{"compound": "IrRe3", "space_group": "#139", "system": "+1% (001) biaxial strain", "method": "r²SCAN", "density of states within about 0.2 eV of the Fermi energy [states/eV per atom]": 0.730, "average Fermi velocity [10⁵ m/s]": 5.794, "elastic strain energy [meV per atom]": 6.025, "average in-plane normal stress (+ tensile, − compressive) [GPa]": 6.333}
{"compound": "hexagonal close-packed nickel", "system": "collinear AFM, moments changing sign from one (11-20) plane to the next", "experiment": "Ni (Fm-3m): saturation moment per atom = 0.62 μB (0 K)", "method": "PBEsol", "magnetic moment [μB per atom]": 0.0}